* AgHf₂Sb₃ [No. 115], Y-on-Hf substitution, site fraction 1/8: DFT-PBE density of states within about 0.4 eV of the Fermi level 0.476 states/eV per atom
* NbWS₄ [No. 187], neutral Nb vacancy, 24-atom supercell: PBE+D3(BJ) density of states within about 0.4 eV of the Fermi level 0.279 states/eV per atom
* CdO [No. 225], Sb-on-Cd substitution, site fraction 1/16: DFT-PBE density of states within about 0.4 eV of the Fermi level 0.057 states/eV per atom
* NbW₂MoSe₈ [No. 156]: GFN1-xTB (tight binding) density of states within about 0.4 eV of the Fermi level 0.300 states/eV per atom
* MoGeSi [No. 31], neutral Ge vacancy (10-fold site), 24-atom supercell: DFT-r2SCAN density of states within about 0.4 eV of the Fermi level 0.354 states/eV per atom
* CoPtNi [P3m1], neutral Co-on-Ni antisite, 27-atom cell: DFT-PBE density of states within about 0.4 eV of the Fermi level 1.171 states/eV per atom, spin polarisation near the Fermi level -66.23 %, net spin moment of the cell 26.02 μB, largest spin moment on one atom 1.935 μB
* VB₂ [No. 65]: optB86b-vdW density of states within about 0.4 eV of the Fermi level 0.387 states/eV per atom
* Cu₂OSe [No. 115], H-on-O substitution, 25% H-doped, at a (001) biaxial strain of -1.6% (ordered structure's axes): SCAN density of states within about 0.4 eV of the Fermi level 0.410 states/eV per atom
* AlGa₃As₄ [No. 221]: DFT-r2SCAN (remark: doubtful) density of states within about 0.4 eV of the Fermi level 0.445 states/eV per atom
* damiaoite (PtIn₂), Sb-on-In substitution, site fraction 1/16: DFT-PBE density of states within about 0.4 eV of the Fermi level 0.428 states/eV per atom
* PdSe₂ [No. 205]: WC density of states within about 0.4 eV of the Fermi level 0.554 states/eV per atom
* LiBeIrCu [F-43m], Ni substituting for Ir, 25% Ni: DFT-PBEsol (remark: doubtful) density of states within about 0.4 eV of the Fermi level 0.293 states/eV per atom